r²SCAN gives the (1-10) surface of AlGd3O6 (P-1) a specific surface energy of 0.91 J/m². r2SCAN+rVV10 gives the (301) surface of SnBaSb2 (I4/mcm) a specific surface energy of 0.61 J/m². r2SCAN+rVV10 predicts that the (001) surface of RuBiO5 (P1) has a specific surface energy of 0.14 J/m². r2SCAN+rVV10 gives the (01-12) surface of InSbS2 (R-3m) a specific surface energy of 0.23 J/m². r²SCAN predicts that the (103) surface of Hf2Si (I4/mcm) has a specific surface energy of 2.50 J/m². r²SCAN gives the (100) surface of In3La (Pm-3m) a specific surface energy of 0.81 J/m². r²SCAN gives the (201) surface of NbW4 (C2/m) a specific surface energy of 3.69 J/m². r2SCAN+rVV10 predicts that the (201) surface of Ba2SrSb2 (P21/c) has a specific surface energy of 0.60 J/m².